DFT results

A Mo atom (bonded to 4 N) of intact adsorbed Mo(NtBu)2(NMe2)2 on a-SiO2 with F coverage of 4.1 nm⁻² (surface concentration Γ = 0.69 nm⁻²) was studied in r2SCAN on r2SCAN+rVV10 geometries (remark: one small patch, and a learned potential made the glass; the surface is metastable, as it has a lower form), where its Bader charge of Mo (ground state) equals 2.21 e, its Bader charge of Mo (with the core hole, counting its charge) equals 1.87 e and its adsorbate's gain of Bader electrons with the core hole (which overstates the charge transfer) equals 0.07.
A surface Mo atom (bonded to O and 10 Mo, and to N of the adsorbate; 1.1 Å below the adsorbate-free surface's top heavy atom; one of 2 alike) beside reacted Zr(NEtMe)4 (split into C9H24N3Zr (on Mo and O) and C3H8N (on Mo)) on Mo(110), with half a layer of O in threefold hollows (2×1) (coverage 0.55 per nm²) was studied in r2SCAN on r2SCAN+rVV10 geometries (remark: other products may be lower), where its Bader charge of Mo (ground state) equals 0.37 e, its Bader charge of Mo (with the core hole, counting its charge) equals -0.08 e and its range of the initial-state Mo 3d5/2 shifts over the like atoms (highest less lowest) equals 0.15 eV.